C (Fd-3m); r2SCAN with the gap of HSE06, with independent particles; film extinction coefficient at 193 nm 0.00; film n at 193 nm 2.69
Pd3Pb2Te2 (Pmmn); r2SCAN+rVV10; formation energy per atom -0.40 eV per atom
LiSn3AsTe5 (R3m); HSE06 hybrid DFT; theoretical electronic band gap 0.00 eV
ordered ZnTe0.5S0.5 (R3m); phonons at Γ and the response to a field (r2SCAN+rVV10); DC dielectric constant specified in the AMSET settings 10.1; ħω_po 33 meV
Mg2ZnS3 (Cmc21); r2SCAN+rVV10; elastic shear modulus 24 GPa; Young's modulus 63 GPa
MgCdZn2S4 (I-42m), (102) surface; r2SCAN+rVV10; ionization potential (IP) 6.42 eV
VOF2 (Cc); r2SCAN+U; theoretical electronic band gap 1.29 eV
Bi3Te2S (P-3m1), (0001) surface; r2SCAN+rVV10; ionization potential (IP) 5.22 eV
ZnGeO3 ilmenite; r2SCAN meta-GGA; formation energy per atom -1.75 eV per atom
La3Au3Bi4 (I-43d), (310) surface; r2SCAN meta-GGA (remark: may be polar); specific surface energy 0.86 J m⁻²
LuMoSi (Pnma); r2SCAN meta-GGA; bulk modulus 139 GPa
NdBi3S6 (P21/m); r2SCAN+rVV10; κL along a at 300 K (BTE, r2SCAN) 1.14 W m⁻¹ K⁻¹; b-axis lattice thermal conductivity at 300 K from the Boltzmann transport equation with r2SCAN 2.74 W m⁻¹ K⁻¹; lattice thermal conductivity κL in the c direction at 300 K from the phonon BTE with the r2SCAN functional 0.91 W m⁻¹ K⁻¹; phonon MFP at 50% of cumulative κL at 300 K from the Boltzmann transport equation with r2SCAN 17.4 nm; directionally averaged lattice thermal conductivity κl at 300 K for a monoisotopic composition (Peierls–Boltzmann equation, r2SCAN) 1.62 W m⁻¹ K⁻¹; 4-phonon to total scattering rate ratio for heat-carrying modes (phonon BTE, r2SCAN, 300 K) 7.5 %
Cs4Pt3Hg10 (I4/mmm); r2SCAN meta-GGA; D_calc 8.87 g/cm^3; E_compound − E_competing phases 16 meV per atom; cohesive energy 1.76 eV per atom; density of states at the Fermi level 0.40 per eV per atom
Nb2Sb24O41 (P222); r2SCAN meta-GGA; formation energy per atom -1.46 eV per atom
Zr2InC MAX phase, (20-21) surface plane; r2SCAN meta-GGA; specific surface energy 1.84 J m⁻²
YB12 (Fm-3m); r2SCAN, for the best-conducting or the mean polarisation; energy of the first plasmon for the polarisation of highest conductivity or averaged over polarisations 1.55 eV